Calculated properties

According to PBEsol, an Al_Co center in tetragonal Sr2CoO2Cl2 [#139] (site fraction 1/5) has a density of states within about 0.4 eV of the Fermi level of 0.297 states/eV per atom, a spin polarisation near the Fermi level of -76.19 %, a net spin moment of the cell of 9.122 μB and a largest spin moment on one atom of 1.961 μB. At the r2SCAN level, a La_Sc center (14-fold site) in orthorhombic Sc3CAs [#63] (5.56% La-doped) shows a density of states within about 0.4 eV of the Fermi level of 0.704 states/eV per atom.